DFT results

orthorhombic PdPS [Pbcn], (100) face, S termination above Pd; r²SCAN+rVV10; outer atoms move out from slab middle (S): -0.01 Å
orthorhombic Sr2MgBiSb [Cmc2_1], substitutional lithium on the strontium site (Li_Sr), lattice site 4a (0 0.03 0), growth environment most favourable for its incorporation; r²SCAN+rVV10 with HSE06 band edges; formation energy with Fermi level at valence band top (charge 0): 1.31 eV; formation energy with Fermi level at valence band top (charge -1): 1.33 eV
LaBi3Mn4O12 [Pm]; r2SCAN; volume: 11.9 Å³ per atom
α-quartz SiO2, Pt_i diffusion, q = +2; r2SCAN; migration barrier (along [0 0 1]): 0.72 eV; upper bound on the migration barrier (in all three dimensions): 1.96 eV
rhombohedral BiSc(BO3)2 [R-3], hydrogen interstitial (H_i); HSE06; transition level above valence band (+1/-1): 3.31 eV; transition level below conduction band (+1/-1): 1.82 eV
orthorhombic Sc2TiO5 [Cmc2_1], (110) face, 2 O termination above O, from the bulk band edges; HSE06; ionization energy: 7.40 eV
beta-Si3N4 [P63/m], B on Si's site next to interstitial O; HSE06 (remark: the host may rearrange around B_Si–O_i(-3); B_Si–O_i can rearrange into a lower defect); metastable transition level above valence band (-2/-3): 2.26 eV; metastable transition level below conduction band (-2/-3): 3.52 eV
hexagonal dysprosium oxide, iron-on-dysprosium substitution; r²SCAN with HSE06 band edges; unpaired electrons outside 4f shells (charge -3): 2
cubic Laves phase ScIr2, (111) face, half a plane of Sc termination above 3 Ir; r2SCAN; work function: 3.65 eV
Mg2GaSbN4 [Pmn21], Nd on Mg's site; HSE06 (remark: 4f levels left out); transition level above valence band (+1/0): 2.61 eV; transition level below conduction band (+1/0): 0.03 eV
LaV0.375Y0.625O3 [Pnma], chemically disordered alloy; r²SCAN+U; mean nearest neighbour distances (V–O): 2.06 Å; mean nearest neighbour distances (Y–O): 2.24 Å
zinc-blende GaAs, defect pair of substitutional sulfur on the arsenic site and substitutional copper on the gallium site (S_As–Cu_Ga); r2SCAN; binding energy (positive if they attract) (Cu_Ga(-1) + S_As(+1) → Cu_Ga–S_As(0)): 0.66 eV; binding energy (positive if they attract) (Cu_Ga(-2) + S_As(+1) → Cu_Ga–S_As(-1)): 0.90 eV
rhombohedral ordered Mg0.2Cd0.8Te [R3m], (11-20) face, MgCd4Te5 termination above MgCd4Te5; r²SCAN+rVV10; tensile surface stress averaged over directions: 0.3 N/m
tetragonal Cu2InAlTe4 [I-42m], vacancy on the tellurium sublattice (V_Te); DD-RSH-CAM (remark: further charges may be stable); transition level above valence band (+2/0): 0.11 eV; transition level below conduction band (+2/0): 1.36 eV; transition level above valence band (0/-2): 1.28 eV; transition level below conduction band (0/-2): 0.20 eV
Be2SnSiAs4 [I-4], (110) surface, ending in As over BeSi and, on the other side, ending in BeSnAs2 over As; r2SCAN; mean surface energy: 0.89 J/m²; empty surface states below conduction bottom: 0.52 eV; mean tensile surface stress averaged over directions: 0.6 N/m
diamond cubic Si [Fd-3m], (110) face, Si termination above Si; r2SCAN; work function: 5.19 eV; vs measured: work function = 4.7 eV (single crystal, (110) face, clean reconstructed surface)